gas-phase protolysis MoH2(EtCp)2 + HCOOH → MoH(EtCp)2(HCOO) + H2 by ωB97M-V//ωB97X-D3(BJ) (remark: this method missed its lab check on transition metals' reaction enthalpies) => 298 K reaction enthalpy -25.3 kJ mol⁻¹, reaction Gibbs energy ΔrG at 100 °C and 1 bar -1.5 kJ mol⁻¹, reaction Gibbs energy ΔrG at 200 °C and 1 bar 4.7 kJ mol⁻¹, reaction Gibbs energy ΔrG at 300 °C and 1 bar 10.4 kJ mol⁻¹, reaction Gibbs energy ΔrG at 400 °C and 1 bar 16.0 kJ mol⁻¹
In-Zn-O in the amorphous phase (In:Zn at. ratio 1:2), O atom (bonded to 4 Zn; to 1 In and 3 Zn without the defect; 3.32 Å from the defect) at an O vacancy with one H 3.9 Å away (charge -1; as H on metal; the missing O was bonded to 1 In and 3 Zn; the metals nearest to the vacant site are In at 1.7 Å, Zn at 1.8 Å, In at 2.4 Å, In at 2.5 Å and Zn at 3.2 Å) by LAK on r2SCAN geometries (remark: such values missed their lab check; a learned potential made the glass; it may ionize in a larger cell; metals trap two of the electrons, and in HSE06 such forms are almost never as stable as charge +1; includes a lasting rearrangement of the glass) => ¹⁷O QCC (C_Q) -1.21 MHz
Mo₃Si [Pm-3n], Ga impurity, rich limits set by the pure elements or spontaneous vacancies, ignoring other compounds by PBEsol on r2SCAN geometries (remark: not checked against measurements) => equilibrium interstitial diffusion activation energy Q in the Mo-rich limit, measured from its lowest-energy site 8.14 eV, equilibrium interstitial diffusion activation energy Q in the Si-rich limit, measured from its lowest-energy site 6.66 eV
bromellite (BeO), (F_O + Hᵢ) complex, charge 0, Cs symmetry, atom: the defect's H, with 2 Be as neighbours by DFT (r2SCAN) => single-atom spring constant k_max along the stiffest direction with all other atoms clamped 21.4 eV/Å², intermediate principal value of the onsite force-constant tensor Φii (all other atoms clamped) 6.61 eV/Å², minimum principal value of the onsite force-constant tensor Φii (all other atoms clamped) 5.37 eV/Å², harmonic ZPE(H) − ZPE(D) 88 meV
C_Hf near the a-HfO₂/a-InGaZn₄O₇ interface, 1.2 Å into the amorphous HfO2 from interface 1, at a site bonded to 5 O by hybrid DFT (HSE06) (remark: one site in one model; shallow levels aren't counted; includes a wider rearrangement of the stack) => energetically favored charge state with the Fermi level at the top of the valence band of amorphous InGaZn₄O₇ 2 e, equilibrium charge state at EF = EC in a-InGaZn₄O₇ 0.00 e
loss of one H atom from adsorbed Ir(CH₂CHCH₂)₃ to the Ir(211) surface, leaving Ir(CH₂CHCH₂)₂(CH₂CCH₂)* and H*, at an oxygen precoverage of 7.7 atoms per nm², 1.82 nm² cell by harmonic transition-state theory on rev-vdW-DF2 (remark: this method missed its lab check on clean surfaces' barriers; may be too fast, as any rise to the separated fragments isn't counted) => log10(kf/s⁻¹) at 200 °C 1.8, log10(kf/s⁻¹) at 300 °C 3.6, log10(kf/s⁻¹) at 400 °C 4.8, log10 γ (reaction probability per gas-phase collision with the surface, no blocking by the layer, 300 °C) 0.0
α-Al₂O₃, point defect Mn_Al, charge -1, spin 5/2, about C3 symmetry, nucleus: Al with 6 O at 1.83 to 2.02 Å, 2.82 Å from the atom with the most spin, mean of 3 alike by r2SCAN on HSE06 geometries => ²⁷Al CQ 1.89 MHz, spin density integrated over the atom's Voronoi cell 0.001 electrons
diamond (C), point defect Fe_C, charge +1, spin 1/2, about D2d symmetry by hybrid DFT (HSE06) => net unpaired spin on all carbon atoms combined -0.23 electrons, net unpaired spin on all iron atoms combined 1.23 electrons
polar orthorhombic (Pca21) Hf0.5Zr0.5O2 with uncompensated vacancies on 3.12% of the O sites, clamped to the polar phase's (001) plane at -2% biaxial strain, in its own lowest orientation, one quasi-random Hf16Zr16O62 cell by r2SCAN+rVV10 => average Bader charge of Hf 2.71 e, average Bader charge of Zr 2.55 e, average Bader charge of O -1.36 e
amorphous In-Ga-Zn oxide (In:Ga:Zn = 3:1:1), Ga atom (bonded to 5 O; to 6 O without the defect; 3.57 Å from the defect) at interstitial H (charge -1; as H on metal; nearest metals In at 1.8 Å, In at 2.2 Å, In at 2.8 Å, Ga at 3.6 Å and In at 3.6 Å) by HSE06 on r2SCAN geometries (remark: such values missed their lab check; a learned potential made the glass; the structure isn't a minimum in HSE06; usually not the lowest form at this charge; includes a lasting rearrangement of the glass) => ⁷¹Ga quadrupolar coupling constant C_Q -20.4 MHz
Al₂Sc [Fd-3m], suspended 0.62 nm diameter [110]-oriented nanowire, 9 atoms per repeat, as Al6Sc3, 300 K, current along the wire by DFT (r2SCAN) (remark: not checked against measurements; magnetic here, unlike the bulk, perhaps spuriously; functionals differ widely on its moments; gapped, so only thermal carriers conduct and the value is very unsure) => ballistic conductance 0.212 G₀, ballistic conductance per unit area 0.0542 ×10¹⁵ S/m², bulk-normalized ballistic conductance per area 0.0997, (σ/τ)/(σ/τ)_bulk at equal constant τ 0.0409
reaction Mo((CH3)3CN)2(N(CH3)2)2* → Mo((CH3)3CN)2(CH3NCH2)(N(CH3)2)* + H* on Mo/Si-terminated tetragonal MoSi2(110) by RPBE//rev-vdW-DF2 (remark: the reactant is unbound in this method, so this means little) => transition-state energy relative to the adsorbed reactant 0.38 eV